Compound & Space group & Functional & Result \\
\hline
La$_3$Sn$_2$Ge$_2$ & Immm, no. 71 & DFT-r2SCAN & La 5d partial density of states at the Fermi level per eV per La atom 0.57; La 4f partial density of states at the Fermi level per eV per La atom 0.073; Sn 5s partial density of states at the Fermi level per eV per Sn atom 0.025; Sn 5p partial density of states at the Fermi level per eV per Sn atom 0.29; Ge 4s partial density of states at the Fermi level per eV per Ge atom 0.037; Ge 4p partial density of states at the Fermi level per eV per Ge atom 0.21 \\
VRuAs & P$\bar{6}$2m, no. 189 & DFT-r2SCAN & V 3d partial density of states at the Fermi level per eV per V atom 0.96; Ru 4d partial density of states at the Fermi level per eV per Ru atom 0.52; As 4s partial density of states at the Fermi level per eV per As atom 0.013; As 4p partial density of states at the Fermi level per eV per As atom 0.092 \\
Ca$_3$Zn$_2$Al$_4$ & C2/m, no. 12 & DFT-r2SCAN & Ca 3d partial density of states at the Fermi level per eV per Ca atom 0.35; Zn 3d partial density of states at the Fermi level per eV per Zn atom 0.007; Al 3p partial density of states at the Fermi level per eV per Al atom 0.30 \\
SiAs$_2$Te$_4$ & R$\bar{3}$m, no. 166 & r2SCAN+rVV10 & Si 3p partial density of states at the Fermi level per eV per Si atom 0.038; As 4s partial density of states at the Fermi level per eV per As atom 0.001; As 4p partial density of states at the Fermi level per eV per As atom 0.037; Te 5s partial density of states at the Fermi level per eV per Te atom 0.002; Te 5p partial density of states at the Fermi level per eV per Te atom 0.023 \\